Task: estimate the r²SCAN result for GaH4Na (Cmcm).
Answer: rms displacement along one axis at 0 K (Na) 0.082 Å, rms displacement along one axis at 0 K (Ga) 0.057 Å and rms displacement along one axis at 0 K (H) 0.172 Å

Q: What does r²SCAN give for KH3F4 (R-3c)?
A: The rms displacement along one axis at 0 K (K) is 0.067 Å, the rms displacement along one axis at 0 K (H) is 0.134 Å and the rms displacement along one axis at 0 K (F) is 0.086 Å.

Task: estimate the r²SCAN result for Li4(OH)3Cl (P21/m).
Answer: rms displacement along one axis at 0 K (Li) 0.087 Å, rms displacement along one axis at 0 K (O) 0.069 Å, rms displacement along one axis at 0 K (H) 0.151 Å and rms displacement along one axis at 0 K (Cl) 0.065 Å

Task: estimate the r²SCAN+rVV10 result for GdRbS2 (R-3m).
Answer: rms displacement along one axis at 0 K (Rb) 0.050 Å, rms displacement along one axis at 0 K (Gd) 0.035 Å and rms displacement along one axis at 0 K (S) 0.052 Å

Q: What does r²SCAN give for CaF8SrZn2 (I-4)?
A: The rms displacement along one axis at 0 K (Sr) is 0.041 Å, the rms displacement along one axis at 0 K (Ca) is 0.049 Å, the rms displacement along one axis at 0 K (Zn) is 0.047 Å and the rms displacement along one axis at 0 K (F) is 0.069 Å.

Task: estimate the r²SCAN result for FNa5O16Si4Tb4 (I-4).
Answer: rms displacement along one axis at 0 K (Na) 0.070 Å, rms displacement along one axis at 0 K (Tb) 0.030 Å, rms displacement along one axis at 0 K (Si) 0.040 Å, rms displacement along one axis at 0 K (O) 0.058 Å and rms displacement along one axis at 0 K (F) 0.063 Å

Task: estimate the r²SCAN result for Sr3GeO5 (P4/ncc).
Answer: rms displacement along one axis at 0 K (Sr) 0.042 Å, rms displacement along one axis at 0 K (Ge) 0.036 Å and rms displacement along one axis at 0 K (O) 0.063 Å

Task: estimate the r²SCAN result for NbO2 (P21/c).
Answer: rms displacement along one axis at 0 K (Nb) 0.031 Å and rms displacement along one axis at 0 K (O) 0.053 Å

Task: estimate the r²SCAN result for BeF4Li2 (R-3).
Answer: rms displacement along one axis at 0 K (Li) 0.083 Å, rms displacement along one axis at 0 K (Be) 0.064 Å and rms displacement along one axis at 0 K (F) 0.067 Å

Task: estimate the r²SCAN+U result for AlB2FeO6 (R-3).
Answer: rms displacement along one axis at 0 K (Fe) 0.038 Å, rms displacement along one axis at 0 K (Al) 0.042 Å, rms displacement along one axis at 0 K (B) 0.049 Å and rms displacement along one axis at 0 K (O) 0.050 Å

Q: What does r²SCAN+rVV10 give for GeS2Sr2Te2 (P21/m)?
A: The rms displacement along one axis at 0 K (Sr) is 0.048 Å, the rms displacement along one axis at 0 K (Ge) is 0.042 Å, the rms displacement along one axis at 0 K (Te) is 0.046 Å and the rms displacement along one axis at 0 K (S) is 0.054 Å.

Q: What does r²SCAN give for S4Sc2Sr (Pnma)?
A: The rms displacement along one axis at 0 K (Sr) is 0.043 Å, the rms displacement along one axis at 0 K (Sc) is 0.047 Å and the rms displacement along one axis at 0 K (S) is 0.051 Å.

Task: estimate the r²SCAN+rVV10 result for Ba2S3 (I41md).
Answer: rms displacement along one axis at 0 K (Ba) 0.042 Å and rms displacement along one axis at 0 K (S) 0.060 Å

Q: What does r²SCAN+U give for Sr2CoRuO6 (C2/m)?
A: The rms displacement along one axis at 0 K (Sr) is 0.041 Å, the rms displacement along one axis at 0 K (Co) is 0.038 Å, the rms displacement along one axis at 0 K (Ru) is 0.029 Å and the rms displacement along one axis at 0 K (O) is 0.059 Å.

Task: estimate the r²SCAN result for SmCuS2 (P21/c).
Answer: rms displacement along one axis at 0 K (Sm) 0.035 Å, rms displacement along one axis at 0 K (Cu) 0.053 Å and rms displacement along one axis at 0 K (S) 0.049 Å

Q: What does r²SCAN give for CuScOSe (P4/nmm)?
A: The rms displacement along one axis at 0 K (Cu) is 0.054 Å, the rms displacement along one axis at 0 K (Sc) is 0.045 Å, the rms displacement along one axis at 0 K (O) is 0.054 Å and the rms displacement along one axis at 0 K (Se) is 0.044 Å.

Task: estimate the r²SCAN result for N3PTi (Amm2).
Answer: rms displacement along one axis at 0 K (Ti) 0.038 Å, rms displacement along one axis at 0 K (P) 0.038 Å and rms displacement along one axis at 0 K (N) 0.055 Å

Q: What does r²SCAN give for PtSi3Y2 (P6/mmm)?
A: The rms displacement along one axis at 0 K (Y) is 0.039 Å, the rms displacement along one axis at 0 K (Pt) is 0.031 Å and the rms displacement along one axis at 0 K (Si) is 0.049 Å.

Q: What does r²SCAN give for B2CLaRh2 (I4/mmm)?
A: The rms displacement along one axis at 0 K (La) is 0.035 Å, the rms displacement along one axis at 0 K (Rh) is 0.034 Å, the rms displacement along one axis at 0 K (B) is 0.060 Å and the rms displacement along one axis at 0 K (C) is 0.057 Å.

Q: What does r²SCAN give for YBi(PO4)2 (I-4m2)?
A: The rms displacement along one axis at 0 K (Y) is 0.035 Å, the rms displacement along one axis at 0 K (Bi) is 0.030 Å, the rms displacement along one axis at 0 K (P) is 0.039 Å and the rms displacement along one axis at 0 K (O) is 0.058 Å.

Task: estimate the r²SCAN+U result for Ba2O6TaV (I4/mmm).
Answer: rms displacement along one axis at 0 K (Ba) 0.034 Å, rms displacement along one axis at 0 K (Ta) 0.026 Å, rms displacement along one axis at 0 K (V) 0.036 Å and rms displacement along one axis at 0 K (O) 0.056 Å

Task: estimate the r²SCAN result for GdZnPO (R-3m).
Answer: rms displacement along one axis at 0 K (Gd) 0.031 Å, rms displacement along one axis at 0 K (Zn) 0.046 Å, rms displacement along one axis at 0 K (P) 0.048 Å and rms displacement along one axis at 0 K (O) 0.056 Å

Task: estimate the r²SCAN+rVV10 result for Bi4S3Se3 (Pmc21).
Answer: rms displacement along one axis at 0 K (Bi) 0.038 Å, rms displacement along one axis at 0 K (Se) 0.045 Å and rms displacement along one axis at 0 K (S) 0.055 Å

Task: estimate the r²SCAN result for CaCu2O3 (Pmmn).
Answer: rms displacement along one axis at 0 K (Ca) 0.049 Å, rms displacement along one axis at 0 K (Cu) 0.042 Å and rms displacement along one axis at 0 K (O) 0.059 Å